We ran MACE-MPA-0 (machine-learned potential) on a neutral Ti monovacancy (13-fold site) in tetragonal AgCoTi$_4$ in P4/mmm, tetragonal (24-atom simulation cell, with respect to the elemental phases) and found that its formation enthalpy is 2.88 eV.
We ran HSE06 on Cd substituting for Zn in Zn2Ti3O8 in C2/m (1 in 4) and found that its calculated widest DOS gap near the Fermi level E$_F$ is 4.163 eV and its calculated E$_{LUMO}$ − E$_{HOMO}$ is 4.163 eV.
When a Sb substitutional on Pb (site 1 of 2) in monoclinic MgPb$_2$SnTe$_4$ in P2/m, monoclinic (1-in-8 replacement) is calculated with HSE06, the calculated widest DOS gap near the Fermi level E$_F$ is 0.263 eV and the calculated E$_{LUMO}$ − E$_{HOMO}$ is 0.000 eV.
When a S substitutional on P (site 5 of 6) in monoclinic ordered GaP$_{0.75}$As$_{0.25}$ in Pm, monoclinic (1-in-12 replacement) is calculated with LDA (remark: doubtful: it includes the strain energy of another functional's geometry), the ΔE$_{sub}$ is 0.26 eV.
When the (001) surface of ZrCuGe in P4/nmm (13.3 Å film) is calculated with BEEF-vdW (remark: doubtful: it includes the strain energy of another functional's geometry), the surface energy is 1.92 J/m².
When a Si substitutional on As (site 3 of 5) in monoclinic As$_5$Ga$_2$In$_6$Sb$_3$ in Pm, monoclinic (1-in-10 replacement) is calculated with HSE06, the calculated E$_{LUMO}$ − E$_{HOMO}$ is 0.000 eV.
We ran r²SCAN on Ti3Sb in Pm-3m and found that its formation energy per atom is -0.39 eV atom⁻¹.
We ran HISS on the (110) face of cubic tantalum monoxide in Pm$\bar{3}$m, cubic (15.8 Å thick layer) and found that its work function φ is 3.12 eV.
When Ag10Au2AlSn3 in P4mm (middle pair) is calculated with r²SCAN, the closest separation of the Au atom pair is 4.200 Å.
When the (110) surface of Hf2Au3Cu in P4mm (7.4 Å film) is calculated with GGA-PBEsol, the work function φ is 4.48 eV.
When Se substituting for W in wolframite-type MgWO4 in P2/c (1 in 8) is calculated with HSE06, the length of lattice vector a is 4.678 Å, the b lattice parameter is 5.655 Å, the lattice parameter c is 4.897 Å, the mean dopant–neighbour distance over the 6 closest atoms is 1.819 Å and the relative variation of the volume per atom is -1.229 %.
When the (11$\bar{2}$0) face of trigonal O$_6$PtSrTe in P312, trigonal (5.2 Å thick layer) is calculated with LDA, the electron affinity is 6.26 eV.
We ran LDA on a Ge substitutional on Ga in orthorhombic AlGa$_2$N$_4$Sc in Cmmm, orthorhombic (1-in-8 replacement) (remark: doubtful: it includes the strain energy of another functional's geometry) and found that its ΔE$_{sub}$ is 1.16 eV.
We ran PET-OMat-S (machine-learned potential) on rhombohedral S$_6$SeSn$_4$Te in R3m, rhombohedral and found that its formation energy per atom is -0.33 eV atom⁻¹.
We ran GGA-PBEsol on neutral Te on the Sb site (next to 2 Se and 4 Te) in a sheet of Sb$_2$SeTe$_2$ (20-atom simulation cell, with respect to the elemental phases) and found that its formation enthalpy is 1.03 eV.
We ran r2SCAN+rVV10 on the (110) face of tetragonal Pt$_5$WZn$_4$ in P4/mmm, tetragonal (7.9 Å thick layer) and found that its surface energy is 2.38 J/m².
When a neutral O monovacancy (4-fold site) in monoclinic calcium tungstate in P2/c, monoclinic (24-atom simulation cell, with respect to the elemental phases) is calculated with HSE06, the formation enthalpy is 5.24 eV.
We ran WC on an In substitutional on Sn (next to 3 Au and 3 Cu) in hexagonal AuCu$_2$Sn$_3$ in P6$_3$/mmc, hexagonal (1-in-18 replacement) and found that its near-Fermi-level density of states (DOS, window half-width ≈ 0.4 eV) is 0.321 states/eV per atom.
We ran HSE06 on the (10$\bar{1}$0) face of hexagonal Ge$_2$Rh$_3$Zr in P6$_3$/mmc, hexagonal (7.3 Å thick layer) and found that its work function φ is 4.69 eV.
We ran r2SCAN+SOC on a neutral N monovacancy (next to 3 Nb and 3 Ta) in hexagonal ordered Ta$_{0.6}$Nb$_{0.4}$N in P$\bar{6}$m2, hexagonal (40-atom simulation cell, with respect to the elemental phases) and found that its formation enthalpy is 5.00 eV.
We ran GGA-PBEsol on cubic MoNb in Fd$\bar{3}$m, cubic and found that its minimum optical phonon frequency ω$_{min}$ at the Γ point (imaginary modes negative) is 208.8 cm⁻¹.
When SnSeTe in C2/m is calculated with HSE06, the near-Fermi-level density of states (DOS, window half-width ≈ 0.2 eV) is 0.300 states/eV per atom.
When a neutral K monovacancy in orthorhombic K$_2$Po$_2$Zn in Ibam, orthorhombic (30-atom simulation cell, with respect to the elemental phases) is calculated with LDA (remark: doubtful: it includes the strain energy of another functional's geometry), the formation enthalpy is 2.70 eV.
When the (010) face of monoclinic strontium orthosilicate in P2$_1$/m, monoclinic (14.2 Å thick layer) is calculated with SCAN+rVV10, the electron affinity is 1.64 eV.
When La2Ni4P3 in I-4m2 is calculated with HSE06, the near-Fermi-level density of states (DOS, window half-width ≈ 0.4 eV) is 0.199 states/eV per atom.
We ran TM on the (110) face of tetragonal ordered Sn$_{0.5}$Ge$_{0.5}$O$_2$ in I4$_1$md, tetragonal (9.2 Å thick layer) and found that its ionization potential (IP) is 8.01 eV.
We ran TM on TaAg8 in I4/mmm and found that its volume per atom is 16.9 Å^3/atom.
We ran N12 on rhombohedral PdPt$_2$Si$_4$ in R$\bar{3}$m, rhombohedral and found that its near-Fermi-level density of states (DOS, window half-width ≈ 0.4 eV) is 0.326 states/eV per atom.
When cubic C$_4$CrNb$_3$ in Pm$\bar{3}$m, cubic is calculated with BEEF-vdW, the near-Fermi-level density of states (DOS, window half-width ≈ 0.4 eV) is 0.401 states/eV per atom, the spin polarisation in the vicinity of the Fermi level is 4.58 % and the largest on-site spin moment is 2.100 μB.
When the (110) surface of MgSc2Co in P4/mmm (8.8 Å film) is calculated with WC, the total magnetic moment per atom is 0.00 Bohr magnetons per atom.
We ran GGA-PBEsol on a neutral Ga monovacancy (site 5 of 6) in rhombohedral Ga$_6$InP$_7$ in R3m, rhombohedral (42-atom simulation cell, with respect to the elemental phases) (remark: doubtful) and found that its formation enthalpy is 4.31 eV.
When chalcopyrite zinc silicon arsenide is calculated with r²SCAN, the median optical excitation energy is 4.263 eV.